First-principles data

At the the Boltzmann equation for a metal (on r2SCAN's electron-phonon coupling, with PBEsol's spin-orbit correction) level, HfTi3Ir4GeSb3 in R3m (spin-orbit: if heavy) shows a ρ$_{ph}$(300 K) from r2SCAN with any SOC correction of 171.61 micro-ohm cm, a minimum over directions of the phonon-limited resistivity ρ at 300 K (r2SCAN, with SOC correction if any) of 137.60 micro-ohm cm, a resistivity anisotropy ρ$_{max}$/ρ$_{min}$ (r2SCAN, with any spin-orbit correction) of 2.47, an electron mean free path λ at 300 K (r2SCAN, with any SOC correction) of 2.7 nm, a Drude relaxation time at 300 K (r2SCAN, with any spin-orbit correction) of 11.8 fs and a 300 K resistivity of 8-nm-wide square nanowires from r2SCAN, corrected for spin-orbit interaction where applicable of 172.0 micro-ohm cm.
According to phonons alone in r2SCAN, at 300 K, hexagonal InMg$_2$B$_2$ in No. 194 (spin-orbit: if heavy) has a ρ$_{ph}$(300 K) from r2SCAN with any SOC correction of 10.70 micro-ohm cm and an electron mean free path λ at 300 K (r2SCAN, with any SOC correction) of 14.9 nm.
At the phonons alone in r2SCAN, at 300 K level, hexagonal Ni$_2$AsSe in No. 187 (spin-orbit: if heavy) shows a ρ$_{ph}$(300 K) from r2SCAN with any SOC correction of 24.84 micro-ohm cm and an electron mean free path λ at 300 K (r2SCAN, with any SOC correction) of 4.4 nm.
According to the Boltzmann equation for a metal (on r2SCAN's electron-phonon coupling, with PBEsol's spin-orbit correction), tetragonal ReTa$_3$ in No. 123 (spin-orbit: if heavy) has a ρ$_{ph}$(300 K) from r2SCAN with any SOC correction of 8.24 micro-ohm cm, a minimum over directions of the phonon-limited resistivity ρ at 300 K (r2SCAN, with SOC correction if any) of 7.63 micro-ohm cm, a resistivity anisotropy ρ$_{max}$/ρ$_{min}$ (r2SCAN, with any spin-orbit correction) of 1.28, an electron mean free path λ at 300 K (r2SCAN, with any SOC correction) of 10.8 nm, a Drude relaxation time at 300 K (r2SCAN, with any spin-orbit correction) of 13.5 fs and a 300 K resistivity of 8-nm-wide square nanowires from r2SCAN, corrected for spin-orbit interaction where applicable of 18.0 micro-ohm cm.